Calculated properties

When MnIn2AlS6 (space group C2/c) is calculated with DFT (r2SCAN), the effective mass of holes at 2° to the c-axis is 2.0 m_0, the m_h* (∥ b) is 6.0 m_0 and the m_h at 2° to the (100) plane normal is 6.1 m_0. When AuPS2 (space group Pm, No. 6) is calculated with r2SCAN+rVV10, the m_h* (∥ b) is 0.34 m_0 and the hole mass along the a-axis is 2.2 m_0. We ran r2SCAN+rVV10 on C13H14N6O3 (space group P-1, No. 2) and found that its m_h at 7° to the (100) plane normal is 8.2 m_0, its hole eff. mass (13° from [011]) is 22 m_0 and its hole eff. mass (8° from [01−1]) is 48 m_0. We ran r2SCAN+rVV10 on RbNa2BS3 (space group Pmmn, No. 59) and found that its hole mass along the a-axis is 0.78 m_0, its m_h* (∥ c) is 0.93 m_0 and its m_h* (∥ b) is 7.2 m_0.